DFT results

MgSiO3 (magnesium metasilicate) [R32, no. 155] / DFT-PBEsol / formation energy -2.77 eV/atom; vs experimental value: MgSiO3 (enstatite, Pbca): formation enthalpy = -1548.9 kJ/mol (298 K)
ZrTe2 (zirconium(IV) telluride) [P-3m1, no. 164] / DFT (LDA) / DOS within ~0.2 eV of EF 0.336 states/eV per atom / Fermi-surface average of vF 5.548 10⁵ m/s
GePdO2 [P4/mmm] / DFT-PBE (remark: without LO-TO splitting) / ω_max(Γ) 576 1/cm
CuCoCrO4 [Cmcm, no. 63] / PBE+U / lattice constant a 5.702 Å / lattice constant b 8.584 Å / lattice parameter c 6.414 Å
VP2O7 [P2_1, no. 4], (100) plane strained biaxially by +2.4% / PBE+U / largest single-site spin moment (m_max) 1.034 μ_B
InGa3TeSe3 [P3m1, no. 156], +3% biaxial strain in (0001), no Poisson relaxation / hybrid DFT (HSE06) (remark: doubtful: the step to a band edge, which was taken from another method's bands, may not hold here) / calculated E_gap 0.47 eV
Al6AsSb5 [Cm, no. 8] / PET-MAD-S 1.6 (machine-learned potential) / bulk modulus K 53 GPa
AgCuBr2 [R3m, no. 160], +1.5% [0001] uniaxial strain / DFT-PBE / directionally averaged hole effective mass (harmonic mean) 0.517 mₑ / energy relative to the unstrained structure 0.636 meV/atom / uniaxial normal stress (compression negative) 0.534 GPa
ScMg [Pm-3m, no. 221], same cell size and shape as CeMg / SCAN / calculated E_gap 0.00 eV
GeTaCSn [R3m, no. 160] / rVV10 / formation energy 0.33 eV/atom
InAlN2 [Cm, no. 8] / SevenNet-0 (machine-learned potential) / cell volume per atom 13.2 Å³ per atom
Ru5Ir [P-6m2, no. 187] / DFT (r2SCAN) (remark: doubtful: the k-mesh, or the interpolation on it, may be too coarse) / DOS within ~0.2 eV of EF 0.766 states/eV per atom